| formula | space group | case | functional | remark | result | measured |
|---|---|---|---|---|---|---|
| zinc-blende AlAs | F-43m | +0.8% biaxial strain in the (110) plane | GLLB-SC | doubtful | mean electron mass 0.32 electron masses | unstrained AlAs (zincblende, F-43m): electron mass 0.35 m_e (X minimum) |
| TiS₂ (titanium disulfide) | No. 137 | at 8 GPa | DFT-PBEsol | - | lowest optical phonon at the zone centre (negative if imaginary) -117.5 cm⁻¹ | - |
| magnesium zinc indium oxide MgZn₂In₂O₆ | No. 160 | +2.4% biaxial strain in the (0001) plane | DFT-PBE | - | energy relative to the unstrained cell 11.38 meV/atom; mean in-plane stress, positive in tension 5.348 GPa | - |
| VSr₂Ge₂O₈ | No. 100 | - | DFT (r2SCAN) | - | net moment 0.08 μB per atom | - |
| PbTiO₃ (lead titanate) | No. 99 | - | rVV10 | - | energy relative to the Pm-3m structure -19.81 meV/atom | - |
| Sn₃SiGe₄ | No. 8 | -0.5% biaxial strain in the (001) plane | PBE0 | doubtful: the k-mesh, or the interpolation on it, may be too coarse | computed band gap 0.48 eV | - |
| potassium manganese antimonide KMnSb | No. 129 | - | DFT-PBEsol | - | computed smallest direct gap 0.659 eV | - |
| indium aluminum nitride InAl₅N₆ | No. 156 | - | DFT-PBEsol | without LO-TO splitting | top optical phonon 838 cm⁻¹ | - |